DFT results

ωB97X-D3(BJ) gives gas-phase HBr activation by RhCl(PF3) through oxidative addition to yield RhHBrCl(PF3) a Hirshfeld charge of Rh in the first reactant of 0.35 e, a r(Br-H) for the reacting bond of reactant 2 of 1.42 angstrom, a Mayer bond order of the reacting Br-H bond in the second reactant of 0.99 and a q(Br) (Hirshfeld, second reactant) of -0.10 e.